First-principles data

| crystal | case | theory | result |
|---|---|---|---|
| gaseous SnO | name: tin monoxide | ωB97M-V//ωB97X-D3(BJ) | O 2p weight in the hole orbital created by vertical ionization 82 %; Sn 5p weight in the hole orbital created by vertical ionization 17 %; root-mean-square radius of the orbital emptied on vertical ionisation 1.1 Å |
| gaseous MoOF4 | name: tetrafluorooxomolybdenum | ωB97M-V//ωB97X-D3(BJ) | O 2p weight in the hole orbital created by vertical ionization 62 %; F 2p weight in the hole orbital created by vertical ionization 30 %; Mo 4d weight in the hole orbital created by vertical ionization 6 %; root-mean-square radius of the orbital emptied on vertical ionisation 1.5 Å |
| gaseous SiH3O | name: siloxy radical | ωB97M-V//ωB97X-D3(BJ) | O 2p weight in the hole orbital created by vertical ionization 76 %; H 1s weight in the hole orbital created by vertical ionization 21 %; root-mean-square radius of the orbital emptied on vertical ionisation 1.4 Å |
| gaseous In(OAc)3 | name: tris(acetato)indium | ωB97M-V//ωB97X-D3(BJ) | O 2p weight in the hole orbital created by vertical ionization 93 %; root-mean-square radius of the orbital emptied on vertical ionisation 2.4 Å |
| gaseous HNO3 | name: nitric acid | ωB97M-V//ωB97X-D3(BJ) | O 2p weight in the hole orbital created by vertical ionization 99 %; root-mean-square radius of the orbital emptied on vertical ionisation 1.3 Å |
| gaseous MoO2Cl(OMe) | name: chloro(methoxo)dioxomolybdenum | ωB97M-V//ωB97X-D3(BJ) | O 2p weight in the hole orbital created by vertical ionization 78 %; H 1s weight in the hole orbital created by vertical ionization 10 %; C 2p weight in the hole orbital created by vertical ionization 5 %; Cl 3p weight in the hole orbital created by vertical ionization 5 %; root-mean-square radius of the orbital emptied on vertical ionisation 1.9 Å |
| gaseous AlH2(OiPr) | name: dihydrido(isopropoxo)aluminium | ωB97M-V//ωB97X-D3(BJ) | O 2p weight in the hole orbital created by vertical ionization 57 %; C 2p weight in the hole orbital created by vertical ionization 22 %; H 1s weight in the hole orbital created by vertical ionization 12 %; Al 3p weight in the hole orbital created by vertical ionization 4 %; root-mean-square radius of the orbital emptied on vertical ionisation 1.6 Å |
| gaseous PdO | name: palladium monoxide | ωB97M-V//ωB97X-D3(BJ) | O 2p weight in the hole orbital created by vertical ionization 76 %; Pd 4d weight in the hole orbital created by vertical ionization 22 %; root-mean-square radius of the orbital emptied on vertical ionisation 1.3 Å |